First-principles data

When In in place of Ge at the interface of NiGe(010) on Ge(001) (1.55×10¹⁴ per cm²) is calculated with HSE06 (remark: an idealized interface; the same calculation in r2SCAN failed its lab check), the energy difference ΔE for Ge-site substitution in bulk-like Ge, measured from the main interface site is 1.01 eV, the relative energy (Ge site in the 3rd Ge atomic layer vs. main interface site) is 0.66 eV, the total energy with the impurity replacing Ge in the first atomic layer of Ge minus that with it at the main interface site is 0.00 eV, the energy to move the dopant from the main interface site to the Ge site in the third atomic layer of NiGe is 0.08 eV and the energy change on moving the impurity from the main interface site to the Ge site in the bulk of NiGe is 0.33 eV.

When Sn-for-Si substitution at the C49-TiSi2(021)//Si(110) interface (1.19×10¹⁴ per cm²) is calculated with HSE06 (remark: the contact is strongly strained; an idealized interface; the same calculation in r2SCAN failed its lab check), the energy difference ΔE for Si-site substitution in bulk-like Si, measured from the main interface site is 0.64 eV, the relative energy (Si site in the 3rd Si atomic layer vs. main interface site) is 0.49 eV, the total energy with the impurity replacing Si in the first atomic layer of Si minus that with it at the main interface site is 0.00 eV and the −E_seg for a dopant on the Si site in bulk C49-TiSi2, with E_seg = E(main interface site) − E(bulk) is 1.12 eV.

We ran r²SCAN on interfacial Ge occupying Al or Ga lattice sites in the Al0.5Ga0.5As/GaAs(001) heterostructure (1.56×10¹⁴ per cm²) and found that its energy change on moving the impurity from the main interface site to the Ga site in the bulk of GaAs is 0.04 eV, its energy change on moving the impurity from the main interface site to the gallium site in the eighth atomic layer of GaAs is 0.04 eV, its relative energy E_rel at the gallium site in the 4th atomic plane of GaAs (main interface site as reference) is 0.07 eV, its E_rel (Ga site, GaAs atomic layer 2, main interface site = 0) is 0.06 eV, its energy with respect to the main interfacial site when replacing aluminum in the first atomic layer of Al0.5Ga0.5As is 0.06 eV and its energy with respect to the main interfacial site when replacing gallium in the first atomic layer of Al0.5Ga0.5As is 0.00 eV.

When aluminum replacing germanium or silicon at the interface between the Ge layer and the Si0.25Ge0.75(001) substrate (1.59×10¹⁴ per cm²) is calculated with HSE06 (remark: the alloy is an ordered stand-in), the energy change on moving the impurity from the main interface site to the Si site in the bulk of Si0.25Ge0.75 is 0.12 eV, the total energy with the impurity replacing Ge in the first atomic layer of Ge minus that with it at the main interface site is 0.01 eV, the energy difference ΔE (substitutional site in the 2nd Ge atomic plane minus main interfacial site) is 0.00 eV and the energy difference ΔE for Ge-site substitution in bulk-like Ge, measured from the main interface site is -0.03 eV.

We ran HSE06 on B substituting for Si at the CoSi2(001)/Si(001) interface with a half monolayer of Co (1.69×10¹⁴ per cm²) (remark: another sort of site lies lower; the contact is strongly strained; an idealized interface; the same calculation in r2SCAN failed its lab check) and found that its energy difference ΔE for Si-site substitution in bulk-like Si, measured from the main interface site is 0.38 eV, its relative energy (Si site in the 3rd Si atomic layer vs. main interface site) is 0.15 eV, its energy difference ΔE (substitutional site in the 2nd Si atomic plane minus main interfacial site) is 0.00 eV and its energy change on moving the impurity from the main interface site to the Si site in the bulk of CoSi2 is 1.13 eV.

We ran r²SCAN on N in place of Ge or Si at the interface of Si0.5Ge0.5 on Si(110) (1.19×10¹⁴ per cm²) (remark: another sort of site lies lower; the alloy is an ordered stand-in) and found that its energy difference ΔE for Si-site substitution in bulk-like Si, measured from the main interface site is 0.10 eV, its E_rel of an interstitial in bulk Si vs. the main interface site is -0.06 eV, its relative energy when substituting for Si in the 5th Si atomic layer (main interface site = 0) is 0.31 eV, its relative energy (Si site in the 3rd Si atomic layer vs. main interface site) is 0.29 eV, its energy difference ΔE (substitutional site in the 2nd Si atomic plane minus main interfacial site) is 0.03 eV and its total energy with the impurity replacing Si in the first atomic layer of Si minus that with it at the main interface site is 0.00 eV.

When Sn in place of Ge at the interface of NiGe(212) on Ge(001) (1.55×10¹⁴ per cm²) is calculated with HSE06 (remark: the contact is strongly strained; an idealized interface; the same calculation in r2SCAN failed its lab check), the energy difference ΔE for Ge-site substitution in bulk-like Ge, measured from the main interface site is 0.41 eV, the relative energy (Ge site in the 3rd Ge atomic layer vs. main interface site) is 0.13 eV, the energy difference ΔE (substitutional site in the 2nd Ge atomic plane minus main interfacial site) is 0.02 eV, the total energy with the impurity replacing Ge in the first atomic layer of Ge minus that with it at the main interface site is 0.00 eV and the energy change on moving the impurity from the main interface site to the Ge site in the bulk of NiGe is 0.36 eV.

We ran r²SCAN on interfacial C occupying As or P lattice sites in the In0.5Ga0.5P/GaAs(001) heterostructure (1.56×10¹⁴ per cm²) and found that its energy change on moving the impurity from the main interface site to the As site in the bulk of GaAs is 0.01 eV, its energy at the As site in the seventh atomic layer of GaAs relative to the main interface site is 0.01 eV, its energy to move the dopant from the main interface site to the As site in the third atomic layer of GaAs is 0.03 eV, its energy with respect to the main interfacial site when replacing arsenic in the first atomic layer of GaAs is 0.00 eV, its E_rel (P site, In0.5Ga0.5P atomic layer 2, main interface site = 0) is 0.06 eV and its energy change on moving the impurity from the main interface site to the P site in the bulk of In0.5Ga0.5P is 0.20 eV.

We ran HSE06 on Mo in place of Co at the interface of CoSi2(001) on Si(001), sevenfold (1.69×10¹⁴ per cm²) (remark: another sort of site lies lower; the contact is strongly strained; a lone dopant may differ; an idealized interface; the same calculation in r2SCAN failed its lab check) and found that its energy with respect to the main interfacial site when replacing cobalt in the first atomic layer of CoSi2 is 0.00 eV, its interfacial interstitial energy relative to the main interface site is -0.20 eV and its energy change on moving the impurity from the main interface site to the Co site in the bulk of CoSi2 is 0.68 eV.

We ran r²SCAN on zinc substituted for germanium or silicon at the interface of Si0.5Ge0.5 grown on Si(001) (1.69×10¹⁴ per cm²) (remark: the alloy is an ordered stand-in) and found that its energy difference ΔE for Si-site substitution in bulk-like Si, measured from the main interface site is 0.43 eV, its relative energy ΔE (Si site, Si atomic layer 6, main interface site = 0) is 0.43 eV, its relative energy (Si site in the 3rd Si atomic layer vs. main interface site) is 0.37 eV, its total energy with the impurity replacing Si in the first atomic layer of Si minus that with it at the main interface site is 0.22 eV, its energy with respect to the main interfacial site when replacing silicon in the first atomic layer of Si0.5Ge0.5 is 0.14 eV and its E_rel (Ge site, Si0.5Ge0.5 atomic layer 2, main interface site = 0) is 0.10 eV.

We ran r²SCAN on antimony substituted for germanium or silicon at the interface of Si0.75Ge0.25 grown on Si(001) (1.69×10¹⁴ per cm²) (remark: the alloy is an ordered stand-in) and found that its energy difference ΔE for Si-site substitution in bulk-like Si, measured from the main interface site is 0.02 eV, its relative energy ΔE (Si site, Si atomic layer 6, main interface site = 0) is 0.02 eV, its relative energy (Si site in the 3rd Si atomic layer vs. main interface site) is 0.01 eV, its energy difference ΔE (substitutional site in the 2nd Si atomic plane minus main interfacial site) is 0.01 eV, its total energy with the impurity replacing Si in the first atomic layer of Si minus that with it at the main interface site is 0.04 eV and its E_rel (Si site, Si0.75Ge0.25 atomic layer 2, main interface site = 0) is 0.04 eV.

When F (interstitial) at the boundary between the Si0.5Ge0.5 layer and the underlying Si(001) (1.69×10¹⁴ per cm²) is calculated with r²SCAN (remark: the alloy is an ordered stand-in), the E_rel of an interstitial in bulk Si vs. the main interface site is 0.03 eV, the interfacial interstitial energy relative to the main interface site is 0.00 eV and the interstitial energy in the Si0.5Ge0.5 interior with respect to the main interface site is -0.03 eV.

When O as an interstitial at the interface of TiN(111) on Si(111) (1.95×10¹⁴ per cm²) is calculated with r²SCAN (remark: another sort of site lies lower; the contact is strongly strained; a lone dopant may differ; an idealized interface; this method failed its lab check), the E_rel of an interstitial in bulk Si vs. the main interface site is 1.02 eV, the interfacial interstitial energy relative to the main interface site is 0.00 eV, the substitutional site energy on the Si site at the interface, relative to the main interface site is -0.17 eV and the interstitial energy in the TiN interior with respect to the main interface site is 6.55 eV.

When Ga in place of Ge or Si at the interface of Si0.5Ge0.5 on Ge(001) (1.55×10¹⁴ per cm²) is calculated with r²SCAN (remark: the alloy is an ordered stand-in), the energy change on moving the impurity from the main interface site to the Si site in the bulk of Si0.5Ge0.5 is 0.19 eV and the energy change on moving the impurity from the main interface site to the Ge site in the bulk of Si0.5Ge0.5 is 0.19 eV.

When interfacial Mn occupying Al or Ga lattice sites in the Al0.25Ga0.75As/GaAs(001) heterostructure (1.56×10¹⁴ per cm²) is calculated with HSE06, the energy change on moving the impurity from the main interface site to the Ga site in the bulk of GaAs is -0.02 eV, the energy to move the dopant from the main interface site to the Ga site in the third atomic layer of GaAs is 0.00 eV, the energy with respect to the main interfacial site when replacing gallium in the first atomic layer of GaAs is 0.00 eV and the energy change on moving the impurity from the main interface site to the Ga site in the bulk of Al0.25Ga0.75As is 0.02 eV.

We ran HSE06 on Sb in place of Si at the interface of ZrSi(001) on Si(111) (1.95×10¹⁴ per cm²) (remark: the contact is strongly strained; an idealized interface; the same calculation in r2SCAN failed its lab check) and found that its energy difference ΔE for Si-site substitution in bulk-like Si, measured from the main interface site is 1.04 eV, its relative energy (Si site in the 3rd Si atomic layer vs. main interface site) is 0.75 eV, its total energy with the impurity replacing Si in the first atomic layer of Si minus that with it at the main interface site is 0.00 eV and its energy change on moving the impurity from the main interface site to the Si site in the bulk of ZrSi is 1.46 eV.

We ran HSE06 on sulfur impurity replacing silicon at the interface between β-phase Si3N4 and Si(111) (1.95×10¹⁴ per cm²) (remark: another sort of site lies lower; a lone dopant may differ; an idealized interface; this method failed its lab check) and found that its energy difference ΔE for Si-site substitution in bulk-like Si, measured from the main interface site is 0.91 eV, its relative energy (Si site in the 3rd Si atomic layer vs. main interface site) is 0.02 eV, its energy difference ΔE (substitutional site in the 2nd Si atomic plane minus main interfacial site) is 0.00 eV, its substitutional site energy on the N site at the interface, relative to the main interface site is -0.71 eV and its E_bulk − E_interface for a substitutional dopant on the Si site of β-Si3N4, with E_interface taken at the main interface site is 7.77 eV.

We ran r²SCAN on the Cu interstitial at the interface between the Ge layer and the underlying Si0.25Ge0.75(001) (1.59×10¹⁴ per cm²) (remark: another sort of site lies lower; the alloy is an ordered stand-in) and found that its energy change on moving the impurity from the main interface site to the Ge site in the bulk of Si0.25Ge0.75 is -0.35 eV, its interstitial energy in the Si0.25Ge0.75 interior with respect to the main interface site is -0.01 eV, its energy change on moving the impurity from the main interface site to the Si site in the bulk of Si0.25Ge0.75 is -0.37 eV, its interfacial interstitial energy relative to the main interface site is 0.00 eV, its total energy with the impurity replacing Ge in the first atomic layer of Ge minus that with it at the main interface site is -0.48 eV and its energy difference ΔE (substitutional site in the 2nd Ge atomic plane minus main interfacial site) is -0.51 eV.

We ran r²SCAN on C54-TiSi2(010)//Si(001) interface, Te on Si site (1.35×10¹⁴ per cm²) (remark: a nearly equal site gives another shift; the contact is strongly strained; an idealized interface; this method failed its lab check) and found that its energy difference ΔE for Si-site substitution in bulk-like Si, measured from the main interface site is 2.01 eV, its energy at the substitutional site in the seventh Si atomic layer relative to the main interface site is 1.90 eV, its relative energy (Si site in the 3rd Si atomic layer vs. main interface site) is 0.06 eV, its energy difference ΔE (substitutional site in the 2nd Si atomic plane minus main interfacial site) is 0.24 eV, its total energy with the impurity replacing Si in the first atomic layer of Si minus that with it at the main interface site is 0.12 eV and its layer-resolved impurity site energy, silicon site, atomic layer 2 of TiSi2 (C54 phase), vs. main interface site is 0.00 eV.

We ran HSE06 on substitutional Te on the As site at the Al0.25Ga0.75As/GaAs(001) interface (1.56×10¹⁴ per cm²) and found that its energy change on moving the impurity from the main interface site to the As site in the bulk of GaAs is 0.00 eV, its relative energy E_rel at the arsenic site in the 4th atomic plane of GaAs (main interface site as reference) is 0.00 eV, its E_rel (As site, GaAs atomic layer 2, main interface site = 0) is 0.00 eV and its energy change on moving the impurity from the main interface site to the As site in the bulk of Al0.25Ga0.75As is 0.01 eV.

When P_Si substitutional defect at the Si(001)-SiO2 interface, graded-interface model (1.69×10¹⁴ per cm²) is calculated with r²SCAN (remark: energies inside the oxide are probably several eV too high; an idealized interface; this method failed its lab check), the energy change on moving the impurity from the main interface site to the O site in the bulk of SiO2 is 1.31 eV.

We ran HSE06 on interfacial Sb occupying As or P lattice sites in the In0.5Al0.5As/InP(001) heterostructure (1.43×10¹⁴ per cm²) and found that its energy change on moving the impurity from the main interface site to the P site in the bulk of InP is 0.03 eV, its relative energy E_rel at the phosphorus site in the 4th atomic plane of InP (main interface site as reference) is 0.02 eV, its E_rel (P site, InP atomic layer 2, main interface site = 0) is 0.00 eV and its energy change on moving the impurity from the main interface site to the As site in the bulk of In0.5Al0.5As is 0.05 eV.

We ran r²SCAN on boron replacing silicon at the interface between WSi2(110) and Si(001) (1.12×10¹⁴ per cm²) (remark: an idealized interface; this method failed its lab check) and found that its energy change on moving the impurity from the main interface site to the Si site in the bulk of WSi2 is 1.70 eV.

When carbon replacing silicon at the interface between Er3Si5(0001) and Si(111) (1.3×10¹⁴ per cm²) is calculated with HSE06 (remark: another sort of site lies lower; an idealized interface; the same calculation in r2SCAN failed its lab check), the energy difference ΔE for Si-site substitution in bulk-like Si, measured from the main interface site is 0.07 eV, the relative energy (Si site in the 3rd Si atomic layer vs. main interface site) is 0.00 eV, the interfacial interstitial energy relative to the main interface site is -0.28 eV and the energy change on moving the impurity from the main interface site to the Si site in the bulk of Er3Si5 is 0.79 eV.